DFT results

| crystal | system | functional | remark | s-projected atomic spin population (PAW sphere) [electrons] | p-projected spin density integrated over the atomic PAW sphere [electrons] |
|---|---|---|---|---|---|
| InGaZnO4 in the amorphous phase | O atom (neighbours Ga at 1.89 Å (which has 5 O), In at 2.04 Å (4 O), In at 2.25 Å (6 O); 4.06 Å from the defect) at an O vacancy holding one H (charge 0; as H on metal; the missing O was bonded to 1 In and 3 Zn; nearest metals Zn at 1.7 Å, Zn at 1.9 Å, Zn at 2.6 Å, In at 2.7 Å and Ga at 3.2 Å) | HSE06 on r²SCAN geometries | a learned potential made the glass; this form is never the stable one in HSE06 | 0.007 | 0.124 |